First-principles data

r2SCAN+rVV10 gives silver gallium aluminum sulfide (Ag₂GaAlS₄) (I4̄) a density of 4.34 g/cm³, an energy above competing phases of 1 meV/atom and a cohesive energy of 3.94 eV/atom.
r²SCAN gives Y4As3 (R-3m) a phonon-limited resistivity at 300 K along the best direction in r2SCAN, with any correction for spin-orbit coupling of 35.42 μΩ cm.
r²SCAN gives GeSi₂O₆ (C2) (temperature: 300) a lattice thermal conductivity in its best direction at 300 K by the Boltzmann equation in r2SCAN of 9.75 W/(m K), a mean lattice thermal conductivity with one isotope of each element at 300 K by the Boltzmann equation in r2SCAN of 6.69 W/(m K), a share of the heat-carrying phonons' scattering that is by four-phonon collisions at 300 K by the Boltzmann equation in r2SCAN of 31.7 %, a free path beyond which half of the heat is carried at 300 K by the Boltzmann equation in r2SCAN of 22.9 nm, a lattice thermal conductivity along a at 300 K by the Boltzmann equation in r2SCAN of 4.77 W/(m K) and a lattice thermal conductivity along b at 300 K by the Boltzmann equation in r2SCAN of 5.40 W/(m K).
a photodiode's simulation (drift-diffusion, with HSE06's gap and AMSET on r2SCAN's bands) gives zircon-type lutetium orthovanadate a photodiode bandwidth of 1.17 GHz, a bandwidth-efficiency product of 1.17 GHz, a saturation current density of 109.0 A/cm² and a quantum efficiency at 193 nm of 100 %.